Compound & Symmetry & Case & Method & Softest optical mode frequency at q = 0 (negative if unstable) [cm⁻¹] \\
\hline
tetragonal Hg$_2$SSe & P$\bar{4}$m2, tetragonal & at the lattice parameters of Cd$_2$SSe & PET-MAD-S 1.6 (machine-learned potential) & 15.66 \\
In2Al2N3As & Cmm2 & on the lattice of Ga2Al2N3As & DFT-HSE06 & 89.39 \\
MnRh2Al & Fm-3m & - & DFT-HSE06 & 200.7 \\
cubic krypton (Kr) & Pm$\bar{3}$n, cubic & under 3 GPa & optPBE-vdW & 35.07 \\